the reaction HCl* → Cl* + H* on Al/Sc-terminated Al3Sc(111); optB88-vdW//rev-vdW-DF2 (remark: not checked against measurements); reaction energy with each species adsorbed separately -1.87 eV
one Cu atom on free-standing graphene with a six-atom hole (one ring) whose 6 rim atoms each carry one H; HSE06+rVV10 on r2SCAN+rVV10 geometries (remark: the same calculation in r2SCAN+rVV10 missed its lab check); E_ads at the most favorable site, referenced to the isolated atom, positive for binding 0.56 eV; lowest-energy-site energy with respect to an adatom on the pristine monolayer -0.31 eV
amorphous In-Ga mixed oxide with a molar In-to-Ga ratio of 1:5, O atom (bonded to 3 Ga; 2.44 Å from the defect) at an O vacancy holding two H (charge +2; as one H on metal and a hydroxyl; the missing O was bonded to 3 Ga; nearest metals Ga at 2.0 Å, Ga at 2.2 Å, Ga at 2.6 Å, Ga at 3.2 Å and Ga at 3.4 Å); LAK on r2SCAN geometries (remark: such values missed their lab check; a learned potential made the glass); ¹⁷O NMR quadrupolar coupling parameter C_Q 6.58 MHz
monoclinic IGZO (P2/m), Cr atom occupying a Ga lattice site, Ga and Zn ordered in rows, charge +1, spin 1, about Cs symmetry, nucleus: Ga with 4 O at 1.87 to 1.88 Å, 3.18 Å from the atom with the most spin; DFT-HSE06; ⁶⁹Ga quadrupole coupling constant 9.23 MHz; nuclear quadrupole coupling asymmetry η 0.36; site spin magnetisation (Voronoi-cell integration) 0.004 electrons; atomic s spin population ρ_s (PAW sphere) 0.002 electrons; PAW-sphere p spin population of the atom 0.002 electrons
amorphous Al2O3 surface with an OH density of 7.2 nm⁻², reaction O-H* + SiMe3(NMe2) → O-SiMe3* + HNMe2 (SiMe3(NMe2) = (dimethylamino)trimethylsilane), 1.11 nm² periodic slab model; rev-vdW-DF2//r2SCAN+rVV10 (remark: not checked against measurements; one patch of a glass that a learned potential made; the slab has a lower form); reaction energy from the separated reactants to the separated products -0.95 eV
bare Rh(111), surface Rh atom (bonded to 9 Rh, and to 2 C of the adsorbate; 0.2 Å above the adsorbate-free surface's top heavy atom) beside intact adsorbed dicobalt hexacarbonyl tert-butylacetylene, coverage 1.01 per nm²; PBEsol ΔSCF on r2SCAN+rVV10 geometries (remark: its lab check passed, but had no case like this; at best metastable, as a reacted form is lower); binding energy E_b of the rhodium 3d5/2 level with respect to the Fermi energy after calibration to one experimental line 307.13 eV; Rh 3d5/2 CLS relative to the substrate component -0.09 eV
amorphous SiO2 with 4.1 OH per nm², etch step (*O)3SiF + HCl(g) → (*O)2SiClF + *OH (HCl breaking the Si-O back bond), at a site where one Si atom starts bonded to F at 1.59, O at 1.60, O at 1.63, O at 1.63 Å, 1.45 nm² cell; transition-state theory on ωB97M-V//r2SCAN+rVV10 (remark: r2SCAN+rVV10 missed its lab check on barriers; one patch of a glass that a learned potential made; one site of one small amorphous model; the reference surface relaxed to a lower form; the surface is metastable, as it has a lower form); log10 of the rate per vacant site in s⁻¹ for barrier crossing from the gas phase, 1 Torr and 25 °C -16.4; log10 of the rate per vacant site in s⁻¹ for barrier crossing from the gas phase, 1 Torr and 250 °C -8.3; log10 of the rate per vacant site in s⁻¹ for barrier crossing from the gas phase, 1 Torr and 600 °C -3.9; log10 k (k in s⁻¹) at 25 °C, starting from the adsorbed state -12.2; log10 k (k in s⁻¹) at 250 °C, starting from the adsorbed state -1.8; log10 k (k in s⁻¹) at 600 °C, starting from the adsorbed state 3.8
gaseous Mo(CO)(PF3), name: carbonyl(trifluorophosphine)molybdenum; binary-encounter-Bethe (BEB) theory on Hartree-Fock orbitals with an ωB97M-V threshold (remark: not checked against measurements; Hartree-Fock's electronic state may differ from DFT's; a ground state's spin is unsure); 50 eV total electron ionisation (EI) cross-section 12.2 Å²; 70 eV total electron ionisation (EI) cross-section 13.5 Å²; 100 eV total electron ionisation (EI) cross-section 13.7 Å²; 200 eV total electron ionisation (EI) cross-section 11.6 Å²; 500 eV total electron ionisation (EI) cross-section 7.28 Å²; 1000 eV total electron ionisation (EI) cross-section 4.54 Å²
two-atom system of uncharged Nb and Pt in free space, pair energy minus the sum of the isolated-atom energies, lowest state found; scalar-relativistic r2SCAN (remark: not checked against measurements; lacks spin-orbit coupling, which matters here); energy relative to the separated atoms at R = 1.1 Å 146.7 eV; energy relative to the separated atoms at R = 1.2 Å 89.64 eV; energy relative to the separated atoms at R = 1.3 Å 53.98 eV; energy relative to the separated atoms at R = 1.4 Å 31.36 eV; energy relative to the separated atoms at R = 1.5 Å 17.14 eV; energy relative to the separated atoms at R = 1.6 Å 8.221 eV
ruthenium, migration of the Ru vacancy, path: a nearest-neighbour hop in the basal plane; DFT-PBEsol; E_m 2.44 eV
beta-Ga2O3 (C2/m), Ni on Ga's site, on the Ga site with 6 O neighbours at a mean 2.00 Å, net spin 1 μB at charge 0 and 2 μB at charge -1; DFT-HSE06; ΔQ (0/-1) 1.94 amu^½ Å; ΔR_max between charge states 0 and -1 0.17 Å
dissociation of gaseous BCl(OH) into BCl and OH; PBE0-D3(BJ)//ωB97X-D3(BJ) (remark: not checked against measurements); BDE(0 K) 4.83 eV
bare MgO(100), etch step CHF3(g) → CHF2 (on 1 Mg and 1 O) + F (on 1 Mg) (CHF3 breaking its C-F bond), 1.41 nm² cell; transition-state theory on RPBE//r2SCAN+rVV10 (remark: not checked against measurements); base-10 logarithm of the reaction rate in s⁻¹ per unoccupied site, starting from the gaseous reactant at 1 Torr and 25 °C -44.2; base-10 logarithm of the reaction rate in s⁻¹ per unoccupied site, starting from the gaseous reactant at 1 Torr and 250 °C -24.4; base-10 logarithm of the reaction rate in s⁻¹ per unoccupied site, starting from the gaseous reactant at 1 Torr and 600 °C -13.6
monoclinic hafnia, Os atom occupying a Hf lattice site, ground-state structure at each charge state q; DFT-r2SCAN (remark: the supercell may bias an open shell's anisotropy; not checked against measurements); slope of the defect formation energy versus biaxial strain in the (001) plane (tensile positive) for charge state 0 83 meV/%; dE_f/dε (uniaxial stress ∥ [100], tensile ε > 0, q = 0) 2 meV/%
Cl interstitial in an amorphous Ga-Zn mixed oxide (Ga:Zn = 2:1 by moles of metal), E_F = E_CBM, with respect to ½Cl2, site geometry at charge -1: chloride ion, d(Cl–Ga) = 2.29 and 2.60 Å; HSE06 (relaxed in HSE06) (remark: a learned potential made the glass; not checked against measurements; one site in one model); energy of formation for charge state -1 -0.98 eV
LuRhSn (P-62m), r2SCAN structure; r2SCAN + Boltzmann transport with a constant relaxation time (remark: this method missed its lab check on Hall coefficients for a constant mean free path); 295 K ordinary Hall coeff. (low field, B along a, − for electrons, + for holes) 1.73 ×10⁻¹⁰ m³/C; weak-field ordinary Hall constant at 295 K for a c-axis field (positive if hole-like) 9.60 ×10⁻¹⁰ m³/C; orientation-averaged normal Hall coefficient at 295 K (low field, negative for n-type conduction) 4.35 ×10⁻¹⁰ m³/C